Simulation summary

Q: What does PBEsol give for the (10-10) surface of SrPt2Ge in P63/mmc (11.3 Å film)?
A: The density of states within about 0.2 eV of the Fermi level is 0.490 states/eV per atom.

Task: estimate the HSE06 result for the tetragonal Cu3 Ni4 Zn1 (100) surface in I4/mmm (5.9-Å-thick slab) (remark: doubtful).
Answer: density of states within about 0.2 eV of the Fermi level 0.302 states/eV per atom

Q: What does PBEsol give for a slab model of the (101) surface of Bi2 La1 Pd1 (thickness ≈ 8 Å, indices referred to the ordered cell, Pb substituted for the outermost Bi)?
A: The density of states within about 0.2 eV of the Fermi level is 0.499 states/eV per atom.

Q: What does WC give for Ti3W in Cmcm?
A: The density of states within about 0.2 eV of the Fermi level is 1.556 states/eV per atom.

Q: What does r2SCAN give for the tetragonal Ru1 Ta4 (110) surface in I4/m (5.1-Å-thick slab)?
A: The density of states within about 0.2 eV of the Fermi level is 1.555 states/eV per atom.

Q: What does r2SCAN-L give for Pd3Al in I4/mcm?
A: The density of states within about 0.2 eV of the Fermi level is 0.494 states/eV per atom.

Task: estimate the rVV10 result for a freestanding sheet of monoclinic Se6 Ti2 Zr1 in C2/m (1 ML).
Answer: density of states within about 0.2 eV of the Fermi level 0.274 states/eV per atom

Task: estimate the LDA result for rhombohedral Ag1 Rh2 Sn4 in R-3m.
Answer: density of states within about 0.2 eV of the Fermi level 0.434 states/eV per atom

Q: What does TM give for tetragonal As2 Co1 Rh1 Sr1 in I-4m2?
A: The density of states within about 0.2 eV of the Fermi level is 0.710 states/eV per atom.

Q: What does HSE06 give for a slab model of the (001) surface of Pd4 W1 (~8 Å thick, outermost Pd replaced by Ni)?
A: The density of states within about 0.2 eV of the Fermi level is 0.550 states/eV per atom.

Task: estimate the r2SCAN result for the tetragonal Hf2 Si2 Ta1 (100) surface in P4/mbm (13.6-Å-thick slab).
Answer: density of states within about 0.2 eV of the Fermi level 0.629 states/eV per atom

Q: What does rev-vdW-DF2 give for the (110) surface of HfTi2Se in Cmcm (9.9 Å film)?
A: The density of states within about 0.2 eV of the Fermi level is 0.824 states/eV per atom.